Calculated properties

Calculations on Au on Si's site in diamond cubic Si (Fd-3m) (net spin 2 μB at charge +1 and 1 μB at charge 0) with DD-r2SCAN (remark: the spin is unsure; such values missed their lab check) yield an emission linewidth at 0 K for hole capture by the 0 charge state of 0.10 eV.
With HISS, we obtain for substitutional B on the Si site neighboring a C-site vacancy in 4H-CSi (at the hexagonal C site and the quasi-cubic Si site, total magnetic moment 0 μB (charge +1) and 1 μB (charge 0), metastable state of charge +1) (remark: such values missed their lab check) a photoluminescence linewidth at 0 K for recombination of a conduction-band electron with the defect in charge state +1 of 0.36 eV and an emission linewidth at 0 K for hole capture by the 0 charge state of 0.40 eV.
With HSE06, we obtain for substitutional Zr on the Hf site neighboring an O-site vacancy in monoclinic HfO₂ (O site with Hf coordination number 3 and average bond distance 2.08 Å, supercell moment 0 μB for charge +2, 1 μB for charge +1) (remark: such values missed their lab check) a photoluminescence linewidth at 0 K for recombination of a conduction-band electron with the defect in charge state +2 of 0.50 eV.
With HSE06, we obtain for substitutional Ti on the Si site in beta-N₄Si₃ (total spin moment of 0 μB in the 0 charge state and 1 μB in the -1 charge state) (remark: such values missed their lab check) a photoluminescence linewidth at 0 K for recombination of a conduction-band electron with the defect in charge state 0 of 0.59 eV and an emission linewidth at 0 K for hole capture by the -1 charge state of 0.59 eV.